* (101)-oriented alpha-cristobalite SiO2 with a silanol number of 4.9 OH/nm2 (all single silanols), reaction O-Si(SiCl3)(OH)2* + H2O → O-Si(OH)3* + SiHCl3 (co-reactant's ligand exchange; following O-H* + Si2Cl6 → O-Si(SiCl3)Cl2* + HCl and then O-Si(SiCl3)Cl2* + H2O → O-Si(SiCl3)Cl(OH)* + HCl and then O-Si(SiCl3)Cl(OH)* + H2O → O-Si(SiCl3)(OH)2* + HCl; the grafted Si is bonded to one O of the surface; SiCl3 = trichlorosilyl), computational cell spanning 1.63 nm^2: HSE06-D3(BJ)//r²SCAN+rVV10 with a CCSD(T) cluster correction (remark: not checked against measurements) initial-state adsorption energy ΔE_ads (negative if energetically favourable) -0.76 eV, net energy change from isolated reactants to isolated products -1.03 eV, energy change on going from infinitely separated reactants to surface-bound products, before any desorb -1.63 eV, volatile by-product desorption energy 0.60 eV